First-principles data

Nb$_{2}$MnFeIr$_{2}$Al$_{2}$ (space group P$\bar{4}$m2) / DFT (LDA) / elastic stiffness constant C$_{13}$: 197.8 GPa / elastic stiffness constant C$_{33}$: 356.4 GPa / elastic stiffness constant C$_{44}$: 113.8 GPa / maximum site-projected spin moment: 1.027 μB / E$_{MAE}$ (easy axis > 0): -0.028 meV per atom / magnetocrystalline anisotropy energy density (positive for an easy axis): -0.333 MJ/m³
FePtSi (space group P6$_{3}$/mmc), in the FeNiSi lattice / DFT-r2SCAN / average DOS within approximately ±0.2 eV of the Fermi level: 0.566 states/eV per atom / spin polarisation of the electronic states near the Fermi level: -58.36 % / maximum site-projected spin moment: 2.485 μB
Au3Pd (space group I4/mmm) / DFT-HSE06 / average volume per atom: 16.9 Å3/atom
VPtTe$_{4}$ (space group P2/m) / PBEsol+SOC / average DOS within approximately ±0.2 eV of the Fermi level: 0.599 states/eV per atom / maximum site-projected spin moment: 1.654 μB / maximum magnitude of the site-projected orbital moment: 0.048 μB
Nb$_{3}$CrAl$_{2}$B$_{2}$ (space group P3m1) / DFT-r2SCAN / average DOS within approximately ±0.2 eV of the Fermi level: 0.465 states/eV per atom / arithmetic mean of the Voigt and Reuss shear moduli: 107.1 GPa / polycrystalline Young's modulus (Hill): 263.8 GPa / elastic stiffness constant C$_{11}$: 292.2 GPa / elastic stiffness constant C$_{12}$: 86.22 GPa / elastic stiffness constant C$_{13}$: 117.1 GPa
paramelaconite (Cu$_{4}$O$_{3}$), +1.5% axial strain in the [100] direction / DFT-HSE06 (remark: doubtful) / calculated bandgap: 1.79 eV; vs lab value: Cu4O3 (paramelaconite, I41/amd): optical gap = 1.75 eV (298 K, approximate, sputtered film, direct allowed transition assumed, Tauc plot)
In$_{2}$GaAlSe$_{4}$ (space group I$\bar{4}$), in the In$_{2}$GaAlS$_{4}$ lattice / DFT-HSE06 / calculated minimum direct band gap: 1.829 eV
KYIn2I6 (space group R3) / SevenNet-l3i5 (machine-learned potential) / E$_{f}$: -1.17 eV per atom
ScBi3Ru2O9 (space group C2/m) / PBEsol+DMFT / largest long-lived d-shell local moment in the paramagnetic state: 0.647 μB / largest instantaneous d-shell moment m$_{inst}$: 1.412 μB / quasiparticle mass enhancement: 2.017
FeNi$_{2}$Au (space group R$\bar{3}$m), (0001) in-plane biaxial strain of +1.5% / DFT-r2SCAN / lattice parameter a: 2.752 angstrom / cell parameter along the c axis: 24.22 angstrom / crystal density: 11.61 g/cm^3 / average nearest-neighbor distance ⟨d$_{NN}$⟩: 2.492 angstrom / shortest bond length from Au to its first coordination sphere: 2.731 angstrom / maximum first-shell Au–neighbour separation r$_{max}$: 2.752 angstrom
Y$_{4}$Ga$_{3}$Sn (space group Pmm2) / DFT-PBEsol / E$_{f}$: -0.74 eV per atom
Lu3Ru2Al (space group P4/mmm), -3.6% biaxial strain in the (001) plane / mBEEF / calculated bandgap: 0.00 eV
PdCu$_{2}$In$_{2}$ (space group R$\bar{3}$m) / r²SCAN+D3(BJ) / E$_{f}$: -0.16 eV per atom
PNO (space group I212121) / DFT-HSE06 / lattice parameter a: 4.491 angstrom / lattice parameter b: 4.820 angstrom / cell parameter along the c axis: 7.020 angstrom / crystal density: 2.665 g/cm^3 / average nearest-neighbor distance ⟨d$_{NN}$⟩: 1.570 angstrom
bcc tungsten, -1% axial strain in the [110] direction / GFN1-xTB (tight binding) / energy relative to the unstrained structure: 1.877 meV per atom / stress along the uniaxial loading direction (positive for tension): -3.692 GPa
Mg$_{6}$SnO$_{8}$ (space group Fm$\bar{3}$m), (001) in-plane biaxial strain of -0.75% / MACE-MPA-0 (machine-learned potential) / energy relative to the unstrained structure: 0.824 meV per atom / average in-plane stress (tensile positive): -1.647 GPa